formula  system  theory  remark  C 1s core-level binding energy (CLBE, Fermi-level reference, aligned to one measured peak) [eV]
bare Rh(111)  C atom (in C3H9Si; bonded to 3 H and Si; one of 3 alike) of the adsorbed product of the step SiMe3(NMe2) → SiMe3* + NMe2*, coverage 1.01 per nm²  r²SCAN ΔSCF on r²SCAN+rVV10 geometries  its lab check passed, but had no case like this; the product may have lower forms  283.29
pristine ruthenium (0001) substrate  C atom (in C14H18Ru; bonded to 3 C) of reacted Ru(EtCp)2 (rearranged), adsorbate coverage of 0.99 per nm²  PBEsol ΔSCF on r²SCAN+rVV10 geometries  its lab check passed, but had no case like this; other products may be lower  284.26